First-principles data

[r2SCAN+rVV10] ReTlCl4 (P-1): mean energy of the filled chlorine 3p states measured from the valence band edge = -3.16 eV
[r2SCAN+rVV10] AmLiCs2I6 (Fm-3m): mean energy of the filled iodine 5p states measured from the valence band edge = -1.64 eV
[r2SCAN+rVV10] SnCs2Se2S (C2/m): mean energy of the filled selenium 4p states measured from the valence band edge = -0.81 eV, number of 3p electrons per sulfur atom in filled states = 4.8, mean energy of the filled sulfur 3p states measured from the valence band edge = -2.03 eV
[r²SCAN] Fe3Tl2S4 (Ibam): mean energy of the filled sulfur 3p states measured from the valence band edge = -3.68 eV
[r2SCAN+rVV10] CuCsPSe3 (P2_1/c): mean energy of the filled selenium 4p states measured from the valence band edge = -2.80 eV
[r2SCAN+rVV10] PuH2Cl6 (C2/c): mean energy of the filled chlorine 3p states measured from the valence band edge = -1.73 eV
[r2SCAN+rVV10] Rb6PbBr8 (R-3): mean energy of the filled bromine 4p states measured from the valence band edge = -0.95 eV
[r2SCAN+rVV10] SnBe2BaCl8 (R-3): mean energy of the filled chlorine 3p states measured from the valence band edge = -2.38 eV
[r2SCAN+rVV10] US2Cl2 (C2/m): mean energy of the filled chlorine 3p states measured from the valence band edge = -3.62 eV
[r2SCAN+rVV10] NpLiKTe3 (P2_1/m): mean energy of the filled tellurium 5s states measured from the valence band edge = -9.75 eV, number of 5p electrons per tellurium atom in filled states = 4.6, mean energy of the filled tellurium 5p states measured from the valence band edge = -1.30 eV
[r²SCAN] Be2Si2AsP3 (C2): mean energy of the filled phosphorus 3p states measured from the valence band edge = -3.35 eV
[r²SCAN] Ce3CuGeS7 (P63): mean energy of the filled germanium 4s states measured from the valence band edge = -11.09 eV, number of 4p electrons per germanium atom in filled states = 2.1, number of 3p electrons per sulfur atom in filled states = 4.6, mean energy of the filled sulfur 3p states measured from the valence band edge = -3.40 eV
[r2SCAN+rVV10] CuAuAl2Te4 (Pmn21): mean energy of the filled tellurium 5s states measured from the valence band edge = -12.05 eV, number of 5p electrons per tellurium atom in filled states = 4.5, mean energy of the filled tellurium 5p states measured from the valence band edge = -3.54 eV
[r2SCAN+rVV10] In2SrAs2 (P6_3/mmc): mean energy of the filled arsenic 4p states measured from the valence band edge = -2.99 eV
[r2SCAN+rVV10] TiBi3K3S8 (R-3m): mean energy of the filled titanium 3d states measured from the valence band edge = -2.41 eV, number of 3p electrons per sulfur atom in filled states = 4.8, mean energy of the filled sulfur 3p states measured from the valence band edge = -2.09 eV
[r2SCAN+rVV10] Cs3Ca2USe6 (C2/m): mean energy of the filled selenium 4p states measured from the valence band edge = -1.32 eV
[r2SCAN+rVV10] Al2SbP (P-4m2): mean energy of the filled phosphorus 3p states measured from the valence band edge = -3.26 eV
[r2SCAN+rVV10] CuLuRaSe3 (Cmcm): mean energy of the filled selenium 4p states measured from the valence band edge = -2.88 eV
[r2SCAN+rVV10] NpCu2Rb2Te4 (C2/m): mean energy of the filled neptunium 5f states measured from the valence band edge = -1.25 eV, number of 5s electrons per tellurium atom in filled states = 1.7, mean energy of the filled tellurium 5s states measured from the valence band edge = -10.94 eV, number of 5p electrons per tellurium atom in filled states = 4.7, mean energy of the filled tellurium 5p states measured from the valence band edge = -2.54 eV
[r2SCAN+rVV10] CdBiSe2Cl (C2/m): mean energy of the filled selenium 4p states measured from the valence band edge = -2.12 eV, number of 3p electrons per chlorine atom in filled states = 5.7, mean energy of the filled chlorine 3p states measured from the valence band edge = -2.53 eV
[r2SCAN+rVV10] NpCuCsS3 (Cmcm): mean energy of the filled neptunium 5f states measured from the valence band edge = -0.78 eV, number of 3p electrons per sulfur atom in filled states = 4.7, mean energy of the filled sulfur 3p states measured from the valence band edge = -2.71 eV
[r2SCAN+U] NpLi2KBr6 (R3): mean energy of the filled bromine 4p states measured from the valence band edge = -2.30 eV
[r2SCAN+rVV10] Ba3FeUS6 (R-3c): mean energy of the filled uranium 5f states measured from the valence band edge = -0.86 eV, number of 3p electrons per sulfur atom in filled states = 5.0, mean energy of the filled sulfur 3p states measured from the valence band edge = -2.93 eV
[r2SCAN+U+rVV10] MnTl2LiBr6 (P2_1/c): mean energy of the filled bromine 4p states measured from the valence band edge = -1.85 eV
[r2SCAN+rVV10] VEuKSe4 (P2_1/m): mean energy of the filled vanadium 3d states measured from the valence band edge = -3.19 eV, number of 4p electrons per selenium atom in filled states = 4.6, mean energy of the filled selenium 4p states measured from the valence band edge = -2.97 eV
[r2SCAN+rVV10] EuBa3I8 (I4/mmm): mean energy of the filled iodine 5p states measured from the valence band edge = -3.40 eV
[r2SCAN+rVV10] U2MnBa3S9 (P-3m1): mean energy of the filled uranium 5f states measured from the valence band edge = -1.07 eV, number of 3p electrons per sulfur atom in filled states = 4.7, mean energy of the filled sulfur 3p states measured from the valence band edge = -2.42 eV
[r2SCAN+rVV10] BaGeSe3 (C2/m): mean energy of the filled selenium 4p states measured from the valence band edge = -1.92 eV
[r2SCAN+rVV10] SnBiKS3 (P2_1/m): mean energy of the filled tin 5s states measured from the valence band edge = -5.24 eV, number of 5p electrons per tin atom in filled states = 1.8, number of 3p electrons per sulfur atom in filled states = 4.8, mean energy of the filled sulfur 3p states measured from the valence band edge = -2.24 eV
[r²SCAN] TlBeMnS3 (Cmcm): mean energy of the filled sulfur 3p states measured from the valence band edge = -2.92 eV
[r2SCAN+U] Rb2LiPuCl6 (Fm-3m): mean energy of the filled chlorine 3p states measured from the valence band edge = -2.81 eV
[r2SCAN+rVV10] Na2BiAuCl6 (P1): mean energy of the filled chlorine 3p states measured from the valence band edge = -2.35 eV